Simulation summary

Formula, Symmetry, Case, Method, Calculated energy band gap [eV], expt.
Cu2NiSiO4, "P2/m, no. 10", uniaxial [001] strain of +0.8%, evGW0@r²SCAN, 2.8, -
TiCr2, "Fd-3m, no. 227", -, LDA, 0.0, -
Pb2CdSnS4, R-3m, on the lattice of Pb2CdSnSe4, B3LYP, 1.5, -
Ta3Ru4Cu, "Pmmm, no. 47", uniaxial [001] strain of +1.5%, HISS+SOC, 0.0, -
Sn3SiGe4, "Cm, no. 8", uniaxial [001] strain of -3%, vdW-DF3-opt2, 0.0, -
magnesium selenide, "P4_2/mnm, no. 136", +1.6% isotropic strain within the (100) plane, GAM, 2.4, "unstrained MgSe (zincblende, F-43m): band gap 4.0 eV"
BaMgAg2Si, "I-4m2, no. 119", at the lattice parameters of BaMgAg2Al, HSE06, 0.0, -
BaRuP, "P4/nmm, no. 129", -, HSE06, 0.0, -
Cu2ZnSnS2Se2, "C2, no. 5", -, HSE06, 1.0, -
GeAs2STe3, "R3m, no. 160", at the lattice parameters of GeSb2STe3, mBEEF, 0.0, -
In4Al3P6Sb, Cm, +3% shear strain between [001] and [010], DD-RSH-CAM, 1.8, -
Cd4S3Se, "I4/mmm, no. 139", -, HSE06, 0.8, -
selenium(VI) fluoride, "Im-3m, no. 229", 8 GPa, DD-PBE0, 11.1, -
Hg2ZnCd3Se6, "P1, no. 1", -, r²SCAN+SOC, 0.4, -
TaAl, "P4/nmm, no. 129", at the lattice parameters of WAl, HSE12s+SOC, 0.0, "unstrained TaAl (phase not stated): band gap 0 eV (metallic, no gap)"
Sr2LaAgF8, "I4/mmm, no. 139", -, DD-RSH-CAM, 9.2, -